AgSnAs [C2], on the lattice of AuSnAs by DFT-PBEsol → average DOS within approximately ±0.2 eV of the Fermi level 0.236 states/eV per atom
CuNiO2 [I4_122], +1% biaxial strain in the (100) plane by PET-MAD-S 1.6 (machine-learned potential) → strain energy 1.658 meV per atom, avg. in-plane stress (+ = tension) 2.450 GPa
ordered V3Al0.5Ga0.5 [Amm2], on the lattice of Ta6AlGa by DFT (r2SCAN) → mean nearest-neighbour (NN) spacing 2.572 Å, mean V-site bond distance (CN = 14) 3.007 Å
CeP5 [P21/m] by PBEsol+D4 → theoretical VBM–CBM gap 0.00 eV